Simulation summary

When an Al$_{0.3125}$Ga$_{0.6875}$As$_{0.625}$Sb$_{0.375}$/GaAs heterostructure, coherently strained to (001)-oriented GaAs is calculated with HSE06 with spin–orbit coupling, the CBO (GaAs relative to Al$_{0.3125}$Ga$_{0.6875}$As$_{0.625}$Sb$_{0.375}$) is -0.313 eV, the VBO (Al$_{0.3125}$Ga$_{0.6875}$As$_{0.625}$Sb$_{0.375}$ relative to GaAs) is 0.407 eV, the theoretical band gap of Al$_{0.3125}$Ga$_{0.6875}$As$_{0.625}$Sb$_{0.375}$ is 1.210 eV and the theoretical band gap of GaAs is 1.304 eV.

We ran a dielectric-dependent hybrid with spin–orbit coupling on a BaTiO$_3$/PbSnO$_3$ heterostructure, coherently strained to (001)-oriented PbSnO$_3$ (remark: this method failed a lab check: barrier for electrons) and found that its CBO (PbSnO$_3$ relative to BaTiO$_3$) is 0.205 eV.

When a ZnS$_{1-x}$Se$_x$ (x = 0.9375)/Zn$_x$Cd$_{1-x}$S (x = 0.375) heterostructure, coherently strained to (001)-oriented GaAs is calculated with HSE06 with spin–orbit coupling, the CBO (Zn$_{0.375}$Cd$_{0.625}$S relative to ZnS$_{0.0625}$Se$_{0.9375}$) is -0.518 eV, the VBO (ZnS$_{0.0625}$Se$_{0.9375}$ relative to Zn$_{0.375}$Cd$_{0.625}$S) is 0.608 eV, the theoretical band gap of ZnS$_{0.0625}$Se$_{0.9375}$ is 2.340 eV and the theoretical band gap of Zn$_{0.375}$Cd$_{0.625}$S is 2.430 eV.

When a β-(In$_x$Ga$_{1-x}$)$_2$O$_3$ (x = 0.25)/β-(In$_x$Ga$_{1-x}$)$_2$O$_3$ (x = 0.125) heterostructure, coherently strained to (001)-oriented β-In$_{0.5}$Ga$_{1.5}$O$_3$ is calculated with a dielectric-dependent hybrid with spin–orbit coupling, the CBO (β-In$_{0.25}$Ga$_{1.75}$O$_3$ relative to β-In$_{0.5}$Ga$_{1.5}$O$_3$) is 0.068 eV, the theoretical band gap of β-In$_{0.5}$Ga$_{1.5}$O$_3$ is 4.404 eV and the theoretical band gap of β-In$_{0.25}$Ga$_{1.75}$O$_3$ is 4.500 eV.